First-principles data

formula; case; theory; Bader charge of Si (one atom 2.9 Å from the defect's centre) [e]; Bader charge of O (one atom 3.0 Å from the defect's centre) [e]; Bader charge of O (one atom 3.1 Å from the defect's centre) [e]; Bader charge of Si (one atom 3.2 Å from the defect's centre) [e]; Bader charge of O (mean over 3 atoms 3.3 Å from the defect's centre) [e]; Bader charge of Si (one atom 3.6 Å from the defect's centre) [e]
α-quartz SiO₂; defect pair of substitutional Sn on the Si site and an O interstitial, q = -2; r2SCAN; 3.23; -1.62; -1.58; 3.22; -1.62; 3.22